Relaxed structures from a DFT study of Cd on In's site at the In core of the 90° Shockley partial in InP (F-43m)

They can include metastable forms and reference structures, such as a clean host or a free molecule. Learned potentials proposed many of the starting structures, and made any amorphous part.

The defect in the dipole's cell (CdIn287P288, charge +1), relaxed in r2SCAN:
576
Lattice="20.4103 -20.5032 0.021 22.9027 20.5032 -0.0398 0 0 16.707" pbc="T T T"
P 11.419 -10.673 0.017
In 21.091 -9.824 0.005
In 28.278 -9.818 0.003
P 21.137 -7.263 0.007
P 28.302 -7.263 0.006
In 16.334 -6.398 0.004
In 23.547 -6.399 0.005
In 30.702 -6.43 0.027
P 30.781 -3.863 0.011
P 37.693 -3.93 -0.003
P 16.478 -3.842 0.006
P 23.693 -3.838 0.002
In 18.926 -2.986 0.008
In 26.1 -2.96 -0.005
P 19.335 -0.449 0.025
In 21.748 0.44 -0.006
P 36.879 2.934 -0.011
P 22.068 2.987 0
In 17.383 3.898 -0.002
In 24.486 3.862 -0.008
P 17.438 6.44 0.011
P 24.597 6.417 -0.004
P 31.884 6.357 0.036
In 34.308 7.246 -0.011
In 19.829 7.278 -0.001
In 27.018 7.259 -0.001
P 12.647 9.796 -0.008
P 19.839 9.829 0.005
P 27.052 9.82 -0.009
In 15.04 10.628 0.036
In 22.233 10.687 -0.011
In 29.471 10.672 0.002
P 22.177 13.244 -0.019
P 29.438 13.236 -0.024
In 17.391 14.025 -0.004
In 24.58 14.092 -0.029
In 31.867 3.777 0.111
P 15.005 13.177 0.09
In 14.562 0.576 0.194
In 33.184 -3.087 0.289
P 33.934 -0.615 0.899
In 12.035 0.67 1.373
P 36.008 -0.63 1.738
In 12.667 -6.281 2.043
P 12.732 -3.688 1.958
P 30.049 -0.498 2.007
In 4.671 0.432 2.043
In 25.382 0.445 1.996
In 40.85 0.447 2.034
P 11.439 3.049 1.978
In 6.763 3.894 2.019
In 13.78 3.957 2.026
In 23.223 17.508 2.04
P 22.85 20.057 2.038
P 17.626 -17.508 2.084
In 20.034 -16.647 2.087
P 19.914 -14.095 2.089
P 27.096 -14.067 2.072
In 15.03 -13.268 2.095
In 22.32 -13.24 2.089
P 15.037 -10.687 2.093
P 22.288 -10.685 2.089
P 29.448 -10.684 2.083
In 31.856 -9.898 2.096
In 10.217 -9.775 2.109
In 17.465 -9.826 2.096
In 24.688 -9.822 2.092
P 31.844 -7.359 2.096
P 17.518 -7.259 2.104
P 24.721 -7.267 2.09
P 10.234 -7.186 2.09
In 19.945 -6.407 2.097
In 27.121 -6.422 2.09
P 27.226 -3.863 2.08
P 5.202 -3.847 2.09
P 20.097 -3.846 2.105
In 36.514 -3.143 2.101
In 7.633 -3.006 2.109
In 22.523 -2.969 2.086
In 29.622 -3.04 2.096
In 15.271 -2.94 2.072
P 7.126 -0.467 2.061
P 22.938 -0.429 2.068
In 18.233 0.431 2.14
P 4.392 2.981 2.051
P 18.494 2.981 2.095
P 25.707 2.991 2.067
In 35.544 3.718 2.076
In 28.162 3.821 2.073
In 20.892 3.85 2.092
P 35.509 6.315 2.065
P 20.999 6.406 2.09
P 28.243 6.389 2.081
P 13.837 6.486 2.09
In 30.676 7.233 2.129
In 9.091 7.273 2.072
In 16.241 7.267 2.099
In 23.4 7.273 2.086
P 16.246 9.811 2.119
P 23.431 9.832 2.081
P 30.706 9.815 2.091
In 18.636 10.662 2.095
In 25.841 10.683 2.078
P 18.585 13.215 2.094
P 25.801 13.245 2.065
In 20.97 14.084 2.073
In 28.215 14.095 2.066
P 20.838 16.641 2.053
In 34.224 -6.54 2.225
P 15.841 -0.443 2.166
P 33.035 2.882 2.249
P 34.165 -4 2.41
In 32.352 0.414 2.649
P 12.057 -0.332 3.914
P 39.567 -0.438 4.05
In 28.828 0.427 4.039
In 37.084 0.426 3.987
In 11.604 -2.862 4.115
P 26.442 -0.439 4.133
In 1.143 0.435 4.145
P 14.891 2.996 4.128
P 36.851 2.97 4.145
P 7.927 3.148 4.145
In 39.29 3.839 4.125
Cd 10.375 3.898 4.095
P 10.258 6.437 4.141
P 24.44 16.646 4.134
In 19.639 17.526 4.129
P 21.236 -17.52 4.172
In 23.632 -16.657 4.172
P 16.277 -14.105 4.176
P 23.512 -14.107 4.176
In 18.698 -13.247 4.176
In 25.906 -13.249 4.17
P 11.422 -10.685 4.19
P 18.678 -10.688 4.178
P 25.859 -10.699 4.177
In 28.258 -9.871 4.175
In 13.834 -9.771 4.17
In 21.092 -9.833 4.177
P 21.141 -7.274 4.179
P 28.248 -7.33 4.179
P 13.861 -7.183 4.151
In 30.661 -6.593 4.19
In 16.314 -6.369 4.189
In 23.546 -6.405 4.176
In 9.025 -6.283 4.181
P 30.64 -4.069 4.168
P 37.705 -3.903 4.202
P 16.428 -3.805 4.2
P 23.686 -3.849 4.171
P 9.055 -3.671 4.171
In 3.939 -3.002 4.171
In 18.899 -2.969 4.186
In 26.091 -2.986 4.165
P 3.562 -0.451 4.159
P 19.341 -0.435 4.248
In 14.589 0.44 4.191
In 21.778 0.436 4.184
In 7.776 0.705 4.152
P 29.357 2.946 4.184
P 22.083 2.985 4.171
In 17.297 3.832 4.171
In 24.501 3.854 4.158
P 31.88 6.348 4.241
P 17.402 6.39 4.186
P 24.613 6.416 4.166
In 19.799 7.247 4.176
In 34.31 7.231 4.16
In 12.621 7.292 4.171
In 27.032 7.273 4.166
P 12.644 9.834 4.179
P 19.827 9.804 4.179
P 27.076 9.843 4.162
In 15.051 10.618 4.214
In 22.221 10.674 4.17
In 29.498 10.715 4.171
P 22.174 13.233 4.161
P 29.501 13.299 4.151
In 17.394 14.045 4.188
In 24.575 14.087 4.152
In 31.85 3.769 4.331
P 15.028 13.157 4.266
In 32.926 -3.125 4.49
P 32.251 -0.635 5.128
P 30.173 -0.632 5.95
P 36.122 -0.502 6.132
In 40.821 0.435 6.138
In 11.423 0.67 6.127
In 29.583 -3.126 6.241
In 7.643 -2.991 6.237
In 25.353 0.459 6.249
P 4.397 2.985 6.249
In 28.128 3.852 6.245
P 13.839 6.453 6.246
In 9.092 7.282 6.206
In 25.846 10.68 6.25
P 25.807 13.244 6.238
In 20.974 14.094 6.246
In 28.221 14.097 6.235
P 20.838 16.654 6.221
In 23.225 17.52 6.22
P 22.857 20.07 6.18
P 17.605 -17.516 6.255
In 20.022 -16.659 6.258
P 19.905 -14.104 6.266
P 27.098 -14.055 6.27
In 15.072 -13.224 6.264
In 22.313 -13.25 6.265
P 15.053 -10.657 6.254
P 22.28 -10.693 6.268
P 29.451 -10.674 6.271
In 31.854 -9.873 6.29
In 10.218 -9.782 6.278
In 17.481 -9.817 6.264
In 24.679 -9.83 6.26
P 17.531 -7.257 6.26
P 24.707 -7.277 6.267
P 31.845 -7.333 6.303
P 10.231 -7.192 6.273
In 19.956 -6.406 6.265
In 27.109 -6.449 6.269
In 12.671 -6.312 6.261
P 20.105 -3.851 6.261
P 27.19 -3.895 6.265
P 5.214 -3.842 6.253
P 12.737 -3.72 6.266
In 22.529 -2.978 6.262
In 36.506 -3.049 6.274
In 15.246 -2.908 6.305
P 7.14 -0.446 6.276
P 22.945 -0.439 6.265
In 4.685 0.437 6.261
In 18.081 0.44 6.306
P 18.475 2.98 6.262
P 25.689 3.003 6.256
P 11.469 3.133 6.255
In 20.886 3.841 6.253
In 35.639 3.842 6.275
In 6.761 3.908 6.258
In 13.872 3.912 6.261
P 20.998 6.401 6.262
P 28.232 6.412 6.262
P 35.558 6.402 6.25
In 16.238 7.262 6.277
In 23.402 7.266 6.253
In 30.663 7.259 6.305
P 16.246 9.808 6.302
P 23.435 9.828 6.255
P 30.701 9.833 6.267
In 18.639 10.653 6.268
P 18.596 13.204 6.266
In 34.236 -6.528 6.369
P 15.594 -0.36 6.399
P 33.22 2.939 6.43
P 34.19 -3.984 6.486
In 33.843 0.463 6.82
P 10.556 -0.5 8.178
In 29.126 0.434 8.192
In 37.361 0.404 8.163
P 21.225 -17.522 8.346
In 25.899 -13.198 8.342
In 13.844 -9.805 8.35
P 13.894 -7.233 8.327
P 16.482 -3.839 8.345
In 11.297 -2.985 8.288
In 26.1 -2.96 8.346
P 39.748 -0.454 8.268
P 19.341 -0.447 8.337
P 26.638 -0.432 8.263
In 1.139 0.431 8.322
In 21.753 0.442 8.328
P 36.88 2.936 8.342
P 7.954 3.038 8.331
P 22.07 2.989 8.344
P 29.391 2.975 8.311
In 24.488 3.864 8.341
In 39.293 3.853 8.318
P 24.598 6.42 8.348
P 10.258 6.473 8.319
In 34.307 7.246 8.343
In 12.664 7.267 8.341
P 12.65 9.806 8.346
P 27.053 9.824 8.345
In 22.24 10.696 8.344
P 29.44 13.241 8.334
P 22.188 13.254 8.336
In 17.393 14.028 8.35
In 24.591 14.104 8.329
P 24.464 16.663 8.306
In 19.64 17.493 8.316
In 23.617 -16.653 8.355
P 16.281 -14.091 8.357
P 23.516 -14.097 8.351
In 18.701 -13.238 8.357
P 11.419 -10.673 8.373
P 18.676 -10.678 8.357
P 25.875 -10.651 8.351
In 21.092 -9.824 8.356
In 28.278 -9.812 8.351
P 21.138 -7.264 8.359
P 28.301 -7.259 8.36
In 8.952 -6.393 8.366
In 16.335 -6.396 8.35
In 23.548 -6.399 8.357
In 30.702 -6.429 8.38
P 30.781 -3.863 8.365
P 37.695 -3.928 8.351
P 8.86 -3.831 8.363
P 23.694 -3.838 8.353
In 3.973 -2.989 8.354
In 18.931 -2.984 8.353
P 3.587 -0.44 8.37
In 8.204 0.501 8.401
P 15.028 3.118 8.365
In 10.327 3.939 8.354
In 17.402 3.912 8.368
P 31.884 6.357 8.39
P 17.446 6.453 8.365
In 19.838 7.288 8.354
In 27.019 7.262 8.352
P 19.846 9.838 8.359
In 15.045 10.634 8.39
In 29.472 10.675 8.357
P 15.007 13.181 8.444
In 31.867 3.777 8.465
In 33.183 -3.087 8.642
In 14.549 0.614 8.571
P 33.932 -0.615 9.253
In 12.079 0.603 9.907
P 36.006 -0.628 10.09
P 12.768 -3.741 10.307
In 25.381 0.446 10.345
P 17.627 -17.507 10.434
In 20.036 -16.647 10.438
P 19.915 -14.094 10.441
P 27.084 -14.044 10.423
In 15.031 -13.268 10.447
In 22.321 -13.239 10.439
P 15.037 -10.688 10.445
P 22.286 -10.683 10.442
P 29.447 -10.663 10.44
In 31.86 -9.892 10.449
In 17.465 -9.825 10.447
In 24.685 -9.819 10.443
P 24.72 -7.264 10.444
In 19.945 -6.404 10.448
In 27.118 -6.417 10.443
In 12.679 -6.321 10.392
P 27.224 -3.86 10.434
In 22.523 -2.968 10.437
In 29.621 -3.039 10.449
In 15.293 -2.931 10.419
P 30.047 -0.497 10.361
P 22.937 -0.426 10.41
In 40.859 0.449 10.373
P 4.394 2.982 10.416
P 11.442 3.042 10.42
P 25.708 2.992 10.416
In 35.544 3.718 10.429
In 28.163 3.822 10.425
In 6.748 3.92 10.399
In 20.914 3.857 10.444
In 13.804 3.956 10.423
P 35.509 6.315 10.418
P 21.009 6.414 10.443
P 28.243 6.39 10.434
P 13.845 6.485 10.448
In 9.066 7.303 10.397
In 23.408 7.281 10.44
P 23.439 9.841 10.436
P 30.706 9.816 10.445
In 18.638 10.665 10.449
In 25.848 10.695 10.433
P 18.588 13.217 10.447
P 25.814 13.258 10.421
In 20.973 14.087 10.427
In 28.229 14.119 10.427
P 20.842 16.644 10.405
In 23.228 17.511 10.393
P 22.862 20.06 10.364
In 10.216 -9.775 10.466
P 31.844 -7.355 10.451
P 17.517 -7.257 10.452
P 10.235 -7.187 10.453
P 5.229 -3.82 10.453
P 20.097 -3.843 10.453
In 36.514 -3.142 10.454
In 7.65 -2.922 10.482
P 15.906 -0.441 10.476
In 4.786 0.442 10.466
In 18.283 0.431 10.465
P 18.523 2.984 10.451
In 30.676 7.233 10.483
In 16.252 7.27 10.455
P 16.248 9.814 10.474
In 34.225 -6.537 10.579
P 7.24 -0.377 10.566
P 33.034 2.882 10.602
P 34.165 -3.998 10.764
In 32.35 0.414 11.003
P 12.356 -0.444 12.25
In 37.086 0.427 12.336
P 39.568 -0.438 12.389
In 28.824 0.427 12.394
P 21.226 -17.518 12.525
In 23.622 -16.653 12.528
P 16.277 -14.103 12.53
P 23.506 -14.102 12.529
In 18.698 -13.245 12.527
In 25.899 -13.24 12.529
P 11.423 -10.687 12.544
P 18.677 -10.685 12.531
P 25.852 -10.691 12.532
In 28.248 -9.861 12.531
In 13.837 -9.777 12.527
In 21.091 -9.829 12.53
P 21.138 -7.27 12.532
P 28.246 -7.322 12.534
P 13.865 -7.192 12.514
In 30.66 -6.59 12.545
In 16.315 -6.371 12.539
In 23.544 -6.403 12.53
In 9.03 -6.248 12.541
P 30.639 -4.067 12.522
P 16.436 -3.807 12.55
P 23.682 -3.845 12.526
P 9.066 -3.637 12.54
In 3.935 -2.995 12.526
In 18.904 -2.967 12.539
In 26.088 -2.984 12.52
In 11.643 -2.902 12.456
P 3.532 -0.452 12.492
P 26.436 -0.436 12.488
In 1.129 0.437 12.483
In 21.793 0.437 12.534
P 29.355 2.946 12.537
P 14.939 2.975 12.488
P 22.096 2.987 12.525
P 36.851 2.969 12.497
P 7.878 3.111 12.493
In 17.327 3.837 12.527
In 39.288 3.84 12.476
In 24.511 3.857 12.512
In 10.264 3.963 12.492
P 17.412 6.393 12.541
P 24.618 6.419 12.52
P 10.256 6.498 12.486
In 34.31 7.229 12.513
In 12.657 7.295 12.536
In 19.807 7.251 12.531
In 27.036 7.277 12.519
P 12.642 9.833 12.535
P 19.829 9.807 12.533
P 27.081 9.847 12.516
In 22.223 10.675 12.524
In 29.502 10.724 12.525
P 22.174 13.234 12.514
P 29.511 13.307 12.506
In 17.393 14.043 12.541
In 24.575 14.088 12.506
P 24.437 16.645 12.486
In 19.637 17.525 12.48
P 37.704 -3.903 12.555
P 19.361 -0.436 12.593
In 14.745 0.408 12.568
P 31.88 6.347 12.594
In 15.051 10.617 12.57
P 15.026 13.156 12.62
In 8.37 0.596 12.695
In 31.849 3.768 12.685
In 32.925 -3.124 12.844
P 32.25 -0.634 13.482
In 10.848 0.599 13.991
P 30.171 -0.631 14.304
P 36.126 -0.501 14.484
In 40.806 0.433 14.484
P 11.437 3.039 14.528
P 22.834 20.066 14.516
P 17.597 -17.517 14.608
In 20.013 -16.657 14.61
P 19.902 -14.101 14.619
P 27.083 -14.058 14.628
In 15.073 -13.222 14.621
In 22.31 -13.247 14.619
P 15.053 -10.654 14.615
P 22.277 -10.69 14.622
P 29.448 -10.669 14.62
In 31.854 -9.872 14.649
In 10.218 -9.779 14.629
In 17.481 -9.815 14.619
In 24.677 -9.829 14.62
P 17.529 -7.254 14.617
P 24.706 -7.275 14.622
P 10.234 -7.19 14.622
In 19.954 -6.404 14.621
In 27.107 -6.447 14.626
In 12.672 -6.31 14.623
P 5.201 -3.855 14.601
P 27.188 -3.893 14.619
P 20.102 -3.847 14.62
P 12.744 -3.725 14.635
In 29.582 -3.125 14.595
In 22.527 -2.976 14.618
In 36.507 -3.05 14.627
In 7.607 -2.928 14.598
P 6.979 -0.44 14.6
P 22.938 -0.436 14.63
In 4.616 0.433 14.608
In 25.349 0.46 14.607
P 4.379 2.986 14.6
P 18.496 2.977 14.616
P 25.689 3.003 14.613
In 20.9 3.842 14.608
In 35.639 3.842 14.628
In 6.749 3.9 14.603
In 13.83 3.856 14.587
In 28.129 3.852 14.6
P 13.835 6.412 14.603
P 21.001 6.401 14.616
P 28.233 6.412 14.616
P 35.559 6.402 14.604
In 16.23 7.246 14.631
In 9.066 7.291 14.589
In 23.404 7.265 14.607
P 23.433 9.825 14.609
P 30.702 9.833 14.619
In 18.632 10.645 14.621
In 25.844 10.676 14.603
P 18.59 13.197 14.619
P 25.801 13.237 14.591
In 20.968 14.089 14.599
In 28.215 14.093 14.586
P 20.829 16.649 14.573
In 23.215 17.516 14.569
P 31.844 -7.333 14.656
In 34.236 -6.528 14.724
In 15.252 -2.923 14.659
In 18.135 0.434 14.672
In 30.664 7.259 14.658
P 16.24 9.794 14.655
P 34.19 -3.984 14.839
P 15.679 -0.391 14.782
P 33.22 2.939 14.783
In 33.846 0.463 15.173
P 10.552 -0.448 16.357
In 29.125 0.435 16.547
In 37.362 0.402 16.519
In 11.27 -2.908 16.616
P 39.751 -0.454 16.626
P 26.637 -0.431 16.619
In 8.18 0.444 16.64
In 10.314 3.915 16.623
P 21.212 -17.52 16.699
In 23.605 -16.65 16.699
P 16.281 -14.092 16.712
P 23.512 -14.095 16.707
In 18.701 -13.238 16.711
In 25.901 -13.205 16.708
P 18.676 -10.677 16.712
P 25.875 -10.656 16.709
In 13.842 -9.796 16.71
P 13.889 -7.221 16.696
In 8.95 -6.388 16.709
P 8.855 -3.83 16.693
In 3.952 -3.004 16.691
P 3.486 -0.467 16.699
In 1.071 0.429 16.677
P 7.945 3 16.661
P 29.391 2.975 16.666
P 15.014 3.09 16.692
In 39.291 3.853 16.673
P 10.251 6.456 16.666
In 12.655 7.255 16.688
P 24.445 16.649 16.658
In 19.637 17.492 16.671
